{"compound": "ordered CsPbCl1.5I1.5", "space_group": "Pmmm", "method": "HSE06", "calculated bandgap [eV]": 1.94}